DFT results

At the r2SCAN meta-GGA level, a (010)-oriented monoclinic Ti-Ta-Nb compound TiTa$_3$Nb surface in C2/m, monoclinic (top layer TiTa$_3$Nb, then TiTa$_3$Nb) shows a surface energy per unit area of 2.33 J m-2.
At the r2SCAN meta-GGA level, the (0001) surface of BaBi2O6 in P-31m (ending in half a plane of Ba over 3 O) shows a surface energy per unit area of 0.68 J m-2.
According to r2SCAN+rVV10, a (10$\bar{1}$0)-oriented hexagonal cesium niobium chloride Cs$_3$Nb$_2$Cl$_9$ surface in P6$_3$/mmc, hexagonal (top layer a half layer of CsCl, then 2 Cl, CsNb, Cl, 2 Cl, Cl, CsNb, 2 Cl and CsCl) has a surface energy per unit area of 0.18 J m-2.
According to r2SCAN meta-GGA, a (001)-oriented tetragonal Ca-Y-Ag compound CaY$_4$Ag$_5$ surface in P4/mmm, tetragonal (top layer a half layer of Ca, then Ag) has a surface energy per unit area of 1.00 J m-2.
At the r2SCAN+U level, a (01$\bar{1}$5)-oriented rhombohedral strontium manganese oxide Sr$_3$Mn$_2$O$_8$ surface in R$\bar{3}$m, rhombohedral (top layer O, then 2 O) shows a surface energy per unit area of 0.66 J m-2.
According to r2SCAN meta-GGA, a (101)-oriented orthorhombic SrBiO$_2$Br surface in Cmcm, orthorhombic (top layer SrBiO$_2$Br, then SrBiO$_2$Br) has a surface energy per unit area of 0.76 J m-2.
According to r2SCAN meta-GGA, the (0001) surface of Fe5Si in P-3m1 (ending in half a plane of Si over Fe) has a surface energy per unit area of 2.36 J m-2.
At the r2SCAN+U level, the (010) surface of VSb2O5 in Pnma (ending in O over Sb) shows a surface energy per unit area of 0.29 J m-2.
At the r2SCAN meta-GGA level, a (110)-oriented orthorhombic Ca$_3$SiO surface in Imma, orthorhombic (top layer a half layer of CaSi, then Ca) shows a surface energy per unit area of 1.13 J m-2.
At the r2SCAN meta-GGA level, the (100) surface of BiIrS in P213 (ending in BiS over Ir) shows a surface energy per unit area of 0.99 J m-2.
According to r2SCAN meta-GGA, a (100)-oriented monoclinic Zr$_4$CO surface in P2/m, monoclinic (top layer 2 Zr, then CO) has a surface energy per unit area of 1.89 J m-2.
According to r2SCAN meta-GGA, a (101)-oriented orthorhombic lanthanum iron oxide La$_3$FeO$_7$ surface in Cmcm, orthorhombic (top layer a half layer of O, then O and O) has a surface energy per unit area of 0.83 J m-2.